Simulation summary

According to HSEsol, a (100)-oriented tetragonal LiMgBN2 surface (space group No. 119) (d_slab = 3.8 Å) has an electron affinity χ of 1.87 eV.
At the TM level, a (10-10)-oriented trigonal Mg3IrCu2 surface (space group No. 164) (d_slab = 11.4 Å) shows a N(E) within ~0.2 eV of E_F of 0.371 states/eV per atom.
According to r²SCAN, orthorhombic Pd3Au2Al (space group No. 65) has an a of 4.172 Å, a cell length b of 12.54 Å, a lattice constant c of 7.120 Å, a crystallographic density D_x of 13.20 g/cm³, an average nearest-neighbor distance ⟨d_NN⟩ of 2.667 Å and a minimum distance between any two atoms of 2.612 Å.
According to ωB97X, LiTiRhPb (space group F-43m) has a theoretical VBM–CBM gap of 5.29 eV.
At the SCAN level, Si_Ge in cubic La4Ge3 (space group No. 220) (1 out of 12) shows a N(E) within ~0.4 eV of E_F of 0.419 states/eV per atom.
According to WC, rhombohedral Au3Cu (space group No. 166) has a theoretical VBM–CBM gap of 0.00 eV. As measured, Au3Cu (ordered L1_2, Pm-3m) has a band gap of 0 eV (metallic, no gap).
At the GGA-PBEsol level, V_Ge (q = 0) in hexagonal CuGe (space group No. 194) (supercell of 32 atoms) shows a N(E) within ~0.4 eV of E_F of 0.331 states/eV per atom.
According to PET-OMat-S (machine-learned potential), orthorhombic Y2FeIrGa4 (space group No. 38) (remark: not the ground state) has a B_0 of 92 GPa.